First-principles data

Mo$_2$NiAl$_3$ in R$\bar{3}$m; PET-OMat-S (machine-learned potential); atomic volume: 14 Å3/atom
Ta$_3$Pt$_4$ in I4/mmm; HSE; E$_f$: -0.8 eV/atom
SrZn$_3$Si in I4mm; HSE; elastic tensor component C$_{44}$: 48.55 GPa; Poisson's ratio from the Hill-averaged bulk and shear moduli: 0.203; speed of sound (longitudinal, polycrystalline): 4.778 km s⁻¹; polycrystalline transverse sound velocity: 2.916 km s⁻¹; θ$_D$ from elastic constants: 354.1 K
RuGe$_2$Al$_6$ in P$\bar{6}$2m; GGA-PBEsol (remark: without LO-TO splitting); ω$_{max}$(Γ): 322 cm⁻¹
Ga$_3$AlP$_2$As$_2$ in P3m1; r²SCAN; lattice parameter a: 3.922 Å; cell length c: 12.93 Å; D$_{calc}$: 4.318 g/cc; average nearest-neighbor distance: 2.390 Å
Ru$_3$As$_7$P$_5$ in P1, uniaxial [010] strain of +3%; PET-MAD-S 1.6 (machine-learned potential); atomic volume: 18 Å3/atom
ordered Mg$_{0.6}$Zn$_{0.4}$Te in I$\bar{4}$m2; r²SCAN; lowest Γ-point phonon frequency excluding acoustic modes (imaginary reported as negative): 35.28 cm⁻¹
tetragonal Li2ZnGeS4 in I-42m, no. 121, cell parameters taken from Li2ZnGeSe4; r2SCAN+SOC; calculated minimum direct energy gap: 2.133 eV; vs observed: unstrained Li2ZnGeS4 (β, monoclinic, Pc): band gap 3.49 eV
ordered Mg$_{0.5}$Zn$_{0.5}$Se in R$\bar{3}$m; GGA-PBEsol; isotropic shear modulus μ (Hill approximation): 35.24 GPa; aggregate Young's modulus Y (VRH): 91.08 GPa; elastic tensor component C$_{11}$: 124.5 GPa; elastic tensor component C$_{12}$: 51.80 GPa; elastic tensor component C$_{13}$: 42.98 GPa
ZrNbTi$_2$Ge$_2$ in I4mm; HISS (remark: doubtful: this method may have relaxed the cell to another structure than the given one); enthalpy of mixing ΔH$_{mix}$ from the I4/mmm end members NbTiGe and ZrTiGe: 0.902 meV per atom
HfSnSSe$_3$ in P3m1, under 2 GPa pressure; HSE06+D3; lattice parameter a: 3.699 Å; cell length c: 11.89 Å; D$_{calc}$: 6.675 g/cc; average nearest-neighbor distance: 2.623 Å; shortest center-to-vertex distance in the Sn coordination polyhedron: 2.571 Å; longest Sn bond length in the first coordination shell: 2.658 Å
MoGeSi in I4mm; MACE-MPA-0 (machine-learned potential); lowest Γ-point phonon frequency excluding acoustic modes (imaginary reported as negative): 177.6 cm⁻¹